DFT results

compound, symmetry, method, cell volume per atom [Å³ per atom]
Cu3TaSe2S2, Cmm2, DFT-PBEsol, 21.0